DFT results

| compound | space group | method | film extinction coefficient at 365 nm | thin-film refractive index (n) at λ = 365 nm |
|---|---|---|---|---|
| Ta2WAu3 | No. 123 | r²SCAN, with independent particles | 2.99 | 3.10 |
| Rh2Si3Se3 | R-3 | r²SCAN+rVV10 with the gap of HSE06, with independent particles | 2.18 | 4.49 |
| Ni3Pt13 | No. 38 | r²SCAN, with independent particles | 3.13 | 1.56 |
| Ti3TaRe4 | No. 229 | r²SCAN, with independent particles | 2.64 | 4.14 |
| Ca5Ga2Sb6 | No. 55 | r²SCAN with the gap of HSE06, with independent particles | 2.55 | 3.57 |
| hexagonal TaSi2 | - | r²SCAN+rVV10, with independent particles | 2.69 | 3.96 |
| Hf2TaPt6 | No. 63 | r²SCAN, with independent particles | 2.43 | 4.04 |
| NbGeAs | No. 129 | r²SCAN, with independent particles | 2.86 | 4.23 |
| Rh2WO6 | No. 136 | r²SCAN+U with the gap of HSE06, with independent particles | 1.77 | 3.40 |
| Ag2CuO4 | Pc | r²SCAN+U with the gap of HSE06, with independent particles | 1.90 | 3.40 |
| NbMoGeSi3 | No. 99 | r²SCAN, with independent particles | 2.69 | 4.12 |
| TiRuIrAl | No. 216 | r²SCAN with the gap of HSE06, with independent particles | 2.58 | 4.57 |